Computed values

melt-quenched amorphous InGaZnO₄ (quench rate 3 K/ps), Ga atom (bonded to 4 O; 2.37 Å from the defect) at interstitial H (charge -1; as a hydroxyl; nearest metals Ga at 2.4 Å, Zn at 2.5 Å, Zn at 2.9 Å, Zn at 2.9 Å and Ga at 3.1 Å) by r2SCAN meta-GGA (remark: such values missed their lab check; a learned potential made the glass; metals trap two of the electrons, and in HSE06 such forms are almost never as stable as charge +1) → C_Q (e²qQ/h) of ⁷¹Ga -16.9 MHz, electric field gradient asymmetry parameter 0.31